Computed values

## zincblende InP, Re dopant on an In site, charge 0, atom: P with 1 Re at 2.30 Å and 3 In at 2.61 Å, 2.3 Å from the defect
PBEsol ΔSCF on r²SCAN geometries results
remark: such values missed their lab check, which had only other elements; one k-point can split like atoms by about 0.3 eV
P 2p core-level shift relative to the perfect crystal: 0.18 eV

## cubic GaP, Be dopant on a Ga site, charge -1, atom: P with 1 Be at 2.21 Å and 3 Ga at 2.35 Å, 2.2 Å from the defect
PBEsol ΔSCF on r²SCAN geometries results
remark: such values missed their lab check, which had only other elements; one k-point can split like atoms by about 0.3 eV
P 2p core-level shift relative to the perfect crystal: -0.51 eV

## HfSiO4 (I41/amd), P on Si's site, charge -1, atom: P with 3 O at 1.57 to 1.59 Å and 1 Si at 2.31 Å, part of the defect
r²SCAN ΔSCF results
remark: such values missed their lab check, which had only other elements
P 2p XPS chemical shift vs. P on the Si site (q = +1): -2.78 eV
P 2p initial-state CLS vs. P_Si (q = +1): -2.45 eV
final-state component of the P 2p CLS (vs. P_Si with q = +1): -0.33 eV